Crystal  Symmetry  Method  Bulk modulus [GPa]
ordered Mg$_{0.25}$Hg$_{0.125}$Zn$_{0.625}$Te  P3m1  DFT-PBEsol  45
Ga$_3$AlPBi$_3$  Amm2  DFT-PBEsol  47